Simulation summary

1. La2VAsO8 (I-4m2): r2SCAN meta-GGA (remark: doubtful) hole effective mass mh* harmonically averaged over directions 1.707 m_e
2. La3Tl3SeS2Te3 (Cm): r2SCAN meta-GGA hole effective mass mh* harmonically averaged over directions 0.356 m_e, max. Γ phonon freq. (computed cell) 206.7 cm⁻¹, energy relative to the composition-weighted average of LaTlSeTe and LaTlSTe in their R3m forms 0.133 meV atom⁻¹
3. barium silver iodide BaAgI3 (No. 12): r2SCAN+D4 hole effective mass mh* harmonically averaged over directions 0.683 m_e
4. InAl2P2As (No. 156): DFT-LDA hole effective mass mh* harmonically averaged over directions 0.209 m_e
5. strontium tin telluride Sr4SnTe5 (No. 139): DFT (PBEsol) hole effective mass mh* harmonically averaged over directions 0.140 m_e
6. half-Heusler HfIrSb: DFT-LDA hole effective mass mh* harmonically averaged over directions 0.308 m_e
7. zinc yttrium oxide ZnY2O4 (No. 227): DFT-LDA hole effective mass mh* harmonically averaged over directions 1.017 m_e
8. ordered Mg0.25Cd0.5Hg0.25Se0.25Te0.75 (No. 8): mBJ hole effective mass mh* harmonically averaged over directions 0.379 m_e
9. CsK3Au2BiSb (Pm): r2SCAN meta-GGA (remark: doubtful) hole effective mass mh* harmonically averaged over directions 2.170 m_e
10. lanthanum yttrium palladium oxide La3YPd4O10 (No. 6): DFT (PBEsol) (remark: doubtful) hole effective mass mh* harmonically averaged over directions 2.559 m_e
11. TlPO4 (I-4): WC (remark: doubtful) hole effective mass mh* harmonically averaged over directions 3.836 m_e
12. SrPbSeO6 (No. 149): r2SCAN meta-GGA hole effective mass mh* harmonically averaged over directions 4.814 m_e
13. cadmium manganese selenide Cd3MnSe4 (No. 160): r2SCAN meta-GGA (remark: not the ground state) hole effective mass mh* harmonically averaged over directions 0.303 m_e, highest spin moment of any atom 4.507 μB
14. ZnB2GeO6 (No. 148): TM (remark: doubtful) hole effective mass mh* harmonically averaged over directions 1.955 m_e
15. YClI2 (C2/m): r2SCAN+D3(BJ) hole effective mass mh* harmonically averaged over directions 1.030 m_e, max. Γ phonon freq. (computed cell) 256.6 cm⁻¹
16. Mg2Cd4Se5Te (No. 156): DFT (PBEsol) (remark: doubtful: the gap is so narrow that the bands may be inverted) hole effective mass mh* harmonically averaged over directions 0.268 m_e